DFT results

Formula	Space group	Theory	Remark	Formation energy [eV per atom]	observed
tetragonal PbTi$_{2}$SnO$_{6}$	No. 123	MACE-MPA-0 (machine-learned potential)	-	-2.39	-
orthorhombic Ga$_{2}$BP$_{3}$	No. 44	PBE+D4	doubtful: it includes the strain energy of another functional's geometry	-0.32	-
tetragonal Rb$_{3}$Fe$_{4}$Ge$_{16}$	No. 139	PBE	-	0.08	-
orthorhombic GaB$_{3}$N$_{3}$P	No. 25	r2SCAN+D3(BJ)	-	-0.46	-
Li3LaPBi	P3m1	AM05	-	-0.83	-
cubic ZrHg$_{3}$	No. 221	PBEsol	-	-0.20	-
IrNiSi4	R-3m	PBEsol	-	-0.51	-
cubic titanium orthosilicate (TiSiO$_{4}$)	No. 216	SevenNet-0 (machine-learned potential)	-	-2.96	-
tetragonal NiAg	No. 123	SevenNet-0 (machine-learned potential)	-	0.26	-
hexagonal ThIrZn	No. 189	LAK	doubtful: it includes the strain energy of another functional's geometry	-0.86	-
trigonal In$_{2}$GaP$_{2}$Sb	No. 156	RPBE	doubtful: it includes the strain energy of another functional's geometry	-0.14	-
cubic tetrairon nitride (Fe$_{4}$N)	No. 221	PBE	doubtful	-0.13	formation enthalpy -2.6 kcal/mol (298 K)